Task: estimate the DFT-r2SCAN result for V2GaAl2 (C2/c).
Answer: average QTAIM atomic volume of V 13.2 Å^3, average QTAIM atomic volume of Ga 18.4 Å^3 and average QTAIM atomic volume of Al 14.3 Å^3